DFT results

Task: estimate the DD-PBE0 on HSE06 geometries result for Fe on Ti's site in rutile TiO2 (P42/mnm) (charge -1, spin 5/2, about D2h symmetry, nucleus: O with 2 Ti at 1.90 to 1.91 Å and 1 Fe at 2.02 Å, 2.02 Å from the atom with the most spin, mean of 2 alike).
Answer: isotropic ¹⁷O hyperfine coupling a -11.8 MHz, axial ¹⁷O hyperfine coupling b (A∥ = a + 2b) -1.63 MHz, quadrupole coupling eQVzz/h of ¹⁷O -2.04 MHz and net spin on the atom (in its Voronoi cell) 0.080 electrons

Task: estimate the r2SCAN on HSE06 geometries result for Cr at the Hf position (CrHf) in HfZrO4 (hafnium zirconate) (Pc) (polar orthorhombic phase, Hf and Zr in alternate (001) planes, charge +1, spin 1/2, about C1 symmetry, nucleus: O with 1 Cr at 1.86 Å and 2 Zr at 2.10 to 2.21 Å, 1.86 Å from the atom with the most spin) (remark: may be spin-contaminated; in a test radical the isotropic part was over 25% off the all-electron value).
Answer: isotropic ¹⁷O hyperfine coupling a -3.03 MHz and axial ¹⁷O hyperfine coupling b (A∥ = a + 2b) -9.06 MHz

Q: What does PBEsol on HSE06 geometries give for interstitial O next to interstitial O in cubic Y2O3 (Ia-3) (charge +1, spin 1/2, about C1 symmetry, nucleus: O with 1 O at 1.32 Å and 2 Y at 2.30 to 2.32 Å, part of the defect and with the most spin)?
A: The isotropic ¹⁷O hyperfine coupling a is -21.1 MHz, the axial ¹⁷O hyperfine coupling b (A∥ = a + 2b) is -77.0 MHz, the quadrupole coupling eQVzz/h of ¹⁷O is 13.0 MHz and the net spin on the atom (in its Voronoi cell) is 0.446 electrons.

Q: What does PBEsol on HSE06 geometries give for Rh at the Ga position (RhGa) in beta-gallia (charge +1, spin 1/2, on the Ga site with 6 O at a mean 2.00 Å, about Cs symmetry, nucleus: O with 2 Ga at 1.88 Å and 1 Rh at 1.93 Å, 1.93 Å from the atom with the most spin)?
A: The isotropic ¹⁷O hyperfine coupling a is -11.5 MHz, the axial ¹⁷O hyperfine coupling b (A∥ = a + 2b) is -27.6 MHz, the quadrupole coupling eQVzz/h of ¹⁷O is 4.29 MHz and the net spin on the atom (in its Voronoi cell) is 0.173 electrons.

Task: estimate the r2SCAN on HSE06 geometries result for the Zr-vacancy pair (ZrHf–VO) in orthorhombic HfO2 (hafnium dioxide) (Pca21) (charge +1, spin 1/2, on the O site with 3 Hf at a mean 2.10 Å, about C1 symmetry, nucleus: O with 4 Hf at 2.09 to 2.34 Å, 4.46 Å from the atom with the most spin) (remark: the electron may be partly the host's own; in a test radical the isotropic part was over 25% off the all-electron value).
Answer: isotropic ¹⁷O hyperfine coupling a -15.5 MHz and axial ¹⁷O hyperfine coupling b (A∥ = a + 2b) -4.39 MHz

Q: What does PBEsol on HSE06 geometries give for the Y-vacancy pair (YAl–VO) in alpha-aluminium oxide (charge +1, spin 1/2, about C1 symmetry, nucleus: O with 4 Al at 1.91 to 1.98 Å, 4.24 Å from the atom with the most spin)?
A: The isotropic ¹⁷O hyperfine coupling a is -24.2 MHz, the axial ¹⁷O hyperfine coupling b (A∥ = a + 2b) is -4.12 MHz, the quadrupole coupling eQVzz/h of ¹⁷O is 2.74 MHz and the net spin on the atom (in its Voronoi cell) is 0.033 electrons.

Q: What does HSE06 give for the F-vacancy pair (FO–VO) in zircon-type ZrSiO4 (charge 0, spin 1/2, about Cs symmetry, nucleus: O with 1 Si at 1.63 Å and 2 Zr at 2.14 to 2.26 Å, 3.05 Å from the atom with the most spin, mean of 2 alike) (remark: this charge is never the stable one)?
A: The isotropic ¹⁷O hyperfine coupling a is -23.6 MHz, the axial ¹⁷O hyperfine coupling b (A∥ = a + 2b) is -5.35 MHz, the net spin on the atom (in its Voronoi cell) is 0.049 electrons, the net s spin on the atom (in its PAW sphere) is 0.003 electrons and the net p spin on the atom (in its PAW sphere) is 0.023 electrons.

Task: estimate the DD-PBE0 on HSE06 geometries result for Al on Si's site next to S on O's site in alpha-quartz SiO2 (P3221) (charge 0, spin 1/2, about C1 symmetry, nucleus: O with 2 Si at 1.59 to 1.62 Å, 3.02 Å from the atom with the most spin).
Answer: isotropic ¹⁷O hyperfine coupling a -3.71 MHz, axial ¹⁷O hyperfine coupling b (A∥ = a + 2b) -4.14 MHz, quadrupole coupling eQVzz/h of ¹⁷O -5.46 MHz and net spin on the atom (in its Voronoi cell) 0.023 electrons

Q: What does DD-PBE0 on HSE06 geometries give for the B-Ga pair (BMg–GaMg) in MgO (magnesia) (charge +1, spin 1/2, about Cs symmetry, nucleus: O with 6 Mg at 2.09 to 2.12 Å, 2.99 Å from the atom with the most spin) (remark: this charge is never the stable one)?
A: The isotropic ¹⁷O hyperfine coupling a is -6.04 MHz, the axial ¹⁷O hyperfine coupling b (A∥ = a + 2b) is -0.35 MHz, the quadrupole coupling eQVzz/h of ¹⁷O is 0.45 MHz and the net spin on the atom (in its Voronoi cell) is 0.002 electrons.

Q: What does PBEsol on HSE06 geometries give for Cr at the La position (CrLa) in hexagonal lanthanum(III) oxide (P-3m1) (charge 0, spin 3/2, about Cs symmetry, nucleus: O with 1 Cr at 1.93 Å and 3 La at 2.46 to 2.56 Å, 1.93 Å from the atom with the most spin, mean of 2 alike)?
A: The isotropic ¹⁷O hyperfine coupling a is -0.57 MHz, the axial ¹⁷O hyperfine coupling b (A∥ = a + 2b) is 3.49 MHz, the quadrupole coupling eQVzz/h of ¹⁷O is -2.62 MHz and the net spin on the atom (in its Voronoi cell) is 0.064 electrons.

Q: What does PBEsol on HSE06 geometries give for Sb at the Hf position (SbHf) in hafnon (hafnium orthosilicate) (charge 0, spin 1/2, about D2d symmetry, nucleus: O with 1 Si at 1.63 Å, 1 Sb at 2.15 Å and 1 Hf at 2.23 Å, 2.15 Å from the atom with the most spin, mean of 4 alike) (remark: this charge is never the stable one)?
A: The isotropic ¹⁷O hyperfine coupling a is -75.1 MHz, the axial ¹⁷O hyperfine coupling b (A∥ = a + 2b) is -13.1 MHz and the net spin on the atom (in its Voronoi cell) is 0.085 electrons.

Task: estimate the DD-PBE0 on HSE06 geometries result for Cr at the Ge position (CrGe) in argutite (germanium oxide) (charge +1, spin 1/2, about D2h symmetry, nucleus: O with 3 Ge at 1.87 to 1.92 Å, 3.34 Å from the atom with the most spin, mean of 4 alike).
Answer: isotropic ¹⁷O hyperfine coupling a -0.67 MHz, axial ¹⁷O hyperfine coupling b (A∥ = a + 2b) -0.20 MHz, quadrupole coupling eQVzz/h of ¹⁷O 7.96 MHz and net spin on the atom (in its Voronoi cell) -0.002 electrons

Task: estimate the DD-PBE0 on HSE06 geometries result for the Ge-Hf pair (GeZr–HfZr) in monoclinic zirconium oxide (charge -1, spin 1/2, about C1 symmetry, nucleus: O with 3 Zr at 2.09 to 2.17 Å, 2.58 Å from the atom with the most spin) (remark: this charge is never the stable one).
Answer: isotropic ¹⁷O hyperfine coupling a -55.0 MHz, axial ¹⁷O hyperfine coupling b (A∥ = a + 2b) -9.10 MHz, quadrupole coupling eQVzz/h of ¹⁷O 0.48 MHz and net spin on the atom (in its Voronoi cell) 0.070 electrons

Q: What does HSE06 give for Cd at the Sn position (CdSn) in rutile stannic oxide (charge +1, spin 3/2, about C1 symmetry, nucleus: O with 2 Sn at 2.12 to 2.13 Å and 1 Cd at 2.31 Å, with the most spin, mean of 2 alike)?
A: The isotropic ¹⁷O hyperfine coupling a is -15.7 MHz, the axial ¹⁷O hyperfine coupling b (A∥ = a + 2b) is -42.8 MHz, the quadrupole coupling eQVzz/h of ¹⁷O is -13.7 MHz, the field-gradient asymmetry η is 0.49, the net spin on the atom (in its Voronoi cell) is 0.869 electrons and the net s spin on the atom (in its PAW sphere) is 0.013 electrons.

Q: What does r2SCAN on HSE06 geometries give for the B-O pair (BAl–ON) in AlN (aluminium nitride) (charge 0, spin 1/2, about Cs symmetry, nucleus: O with 3 Al at 1.82 to 1.83 Å, part of the defect, 2.96 Å from the atom with the most spin) (remark: in a test radical the isotropic part was over 25% off the all-electron value)?
A: The isotropic ¹⁷O hyperfine coupling a is -0.49 MHz and the axial ¹⁷O hyperfine coupling b (A∥ = a + 2b) is -0.29 MHz.

Task: estimate the PBEsol on HSE06 geometries result for Ru on In's site in bixbyite In2O3 (Ia-3) (charge +1, spin 1, on the In site with 6 O at a mean 2.18 Å, about Ci symmetry, nucleus: O with 1 Ru at 1.97 Å and 3 In at 2.22 to 2.30 Å, 1.97 Å from the atom with the most spin, mean of 2 alike).
Answer: isotropic ¹⁷O hyperfine coupling a -1.40 MHz, axial ¹⁷O hyperfine coupling b (A∥ = a + 2b) 4.83 MHz, quadrupole coupling eQVzz/h of ¹⁷O -2.44 MHz and net spin on the atom (in its Voronoi cell) 0.126 electrons